We ran r²SCAN on GaAlN2 in P3m1 and found that its volume per atom is 11 Å^3/atom.
When the (212) surface plane of RuFeMn2 in P4/mmm, #123 is calculated with r²SCAN, the work function Φ is 4.2 eV.
When nickel(II) stannate in Cmcm, #63 is calculated with r2SCAN+U, the maximum local magnetic moment is 1.68 Bohr magnetons, the magnetization is 0.00 T and the energy by which FM order is favored over the best competing order is -59.3 meV per magnetic atom.
When CoW2MgP4 in P-6m2, #187 is calculated with r2SCAN+rVV10, the net magnetic moment μ is 0.0 Bohr magnetons per atom.
When Sc2NiO4 in P-1, #2 is calculated with r2SCAN+U, the volume per atom is 11 Å^3/atom.
We ran r2SCAN+U on MoSr2O4 in Cmce, #64 (ISPIN = 1) and found that its ΔH_f is -2.6 eV per atom.
We ran r²SCAN on Mn2ZnAl3 in Pmma and found that its net magnetic moment μ is 1.0 Bohr magnetons per atom.
When RuWO4N in Cc is calculated with r2SCAN+rVV10, the ΔH_f is -1.4 eV per atom.
We ran r2SCAN+rVV10 on NbCuO3 in C2/m, #12 and found that its theoretical density is 5.12 g/cm³, its energy above the lowest-energy combination of other phases is 54 meV/atom and its cohesion energy is 6.05 eV per atom.
We ran r2SCAN+rVV10 on Sn3SiO5 in C2, #5 and found that its theoretical density is 5.46 g/cm³, its energy above the lowest-energy combination of other phases is 43 meV/atom and its cohesion energy is 5.23 eV per atom.
We ran r2SCAN+U on VInO3 in P4mm, #99 and found that its volume per atom is 13 Å^3/atom.
We ran r²SCAN on Al9Co2Fe8Si in P4/m, #83 and found that its bulk modulus K is 150 GPa.